Calculated properties

Calculations on Ag2Au [P-3m1] with PET-OMat-S (machine-learned potential) yield a compression modulus of 101 GPa.